Computed values

With GGA-PBE, we obtain for NiMnVSi (F-43m) (at 16 GPa) (remark: doubtful) a density of states within about 0.2 eV of the Fermi level of 0.887 states/eV per atom.
With DFT-LDA, we obtain for W (wolfram) (Im-3m) a density of states within about 0.2 eV of the Fermi level of 0.469 states/eV per atom, a mean Fermi velocity of 8.372 10⁵ m/s, a shear modulus (Hill average) of 158.2 GPa, a Young's modulus (Hill average) of 410.3 GPa, an elastic constant C11 of 563.9 GPa and an elastic constant C12 of 221.7 GPa. When W (Im-3m) is measured, the shear modulus is 150 GPa (soft), the Young's modulus is 410 GPa (bcc, 293 K), the C11 is 523 GPa (bcc, single crystal, 298 K) and the C12 is 203 GPa (cubic, single crystal, 298 K).
Calculations on Fe3ZnC (Pm-3m) with LAK yield a density of states within about 0.2 eV of the Fermi level of 0.681 states/eV per atom, a spin polarisation near the Fermi level of -59.35 % and a largest spin moment on one atom of 2.530 μB.
Calculations on NiPd2Co (Pmm2) with r2SCAN+rVV10 yield a density of states within about 0.2 eV of the Fermi level of 0.790 states/eV per atom, a mean Fermi velocity of 3.760 10⁵ m/s, a spin polarisation near the Fermi level of -69.83 % and a largest spin moment on one atom of 2.135 μB.
With GGA-PBE, we obtain for Sc2Sr2CAs2 (P-6m2) (remark: doubtful) a density of states within about 0.2 eV of the Fermi level of 0.197 states/eV per atom.
With r2SCAN+rVV10, we obtain for NbInS4 (P-6m2) (+3% uniaxial strain along [11-20]) a density of states within about 0.2 eV of the Fermi level of 0.970 states/eV per atom.
With GGA-PBEsol, we obtain for MnCoPd3Pt3 (P-4m2) (on the lattice of MnCoPd3Ni3) a density of states within about 0.2 eV of the Fermi level of 1.179 states/eV per atom, a spin polarisation near the Fermi level of -24.00 % and a largest spin moment on one atom of 3.373 μB.
With r²SCAN, we obtain for Fe3MnB4 (Pm) (+2% biaxial strain in the (001) plane) a density of states within about 0.2 eV of the Fermi level of 0.545 states/eV per atom, a spin polarisation near the Fermi level of -17.12 % and a largest spin moment on one atom of 2.369 μB.
Calculations on TaHfSr2O6 (I4/m) with r2SCAN+rVV10 yield a density of states within about 0.2 eV of the Fermi level of 0.219 states/eV per atom.
Calculations on In2Pd3 (R-3m) (on the lattice of Li3In2) with GGA-PBEsol yield a density of states within about 0.2 eV of the Fermi level of 0.442 states/eV per atom.
With r2SCAN+rVV10, we obtain for AlTlHfP2 (P-4m2) a density of states within about 0.2 eV of the Fermi level of 0.730 states/eV per atom.
Calculations on InTlSSe (P4/mmm) with GGA-PBEsol yield a density of states within about 0.2 eV of the Fermi level of 0.502 states/eV per atom and a mean Fermi velocity of 7.227 10⁵ m/s.
Calculations on Ti4CN (I-4m2) (-1% uniaxial strain along [100]) with GGA-PBEsol yield a density of states within about 0.2 eV of the Fermi level of 0.517 states/eV per atom, an energy relative to the unstrained cell of 1.732 meV/atom and a uniaxial stress, positive in tension of -3.991 GPa.
With GGA-PBE, we obtain for TiBiO3 (Pm-3m) a density of states within about 0.2 eV of the Fermi level of 0.459 states/eV per atom.
With r²SCAN, we obtain for Nb3TiCN3 (P4/mmm) (-2% biaxial strain in the (001) plane) (remark: doubtful: the k-mesh, or the interpolation on it, may be too coarse) a density of states within about 0.2 eV of the Fermi level of 0.418 states/eV per atom.
With GGA-PBE, we obtain for Ni3Ru3P4 (Pmm2) (+0.8% uniaxial strain along [001]) a density of states within about 0.2 eV of the Fermi level of 0.595 states/eV per atom, an energy relative to the unstrained cell of 1.483 meV/atom and a uniaxial stress, positive in tension of 0.891 GPa.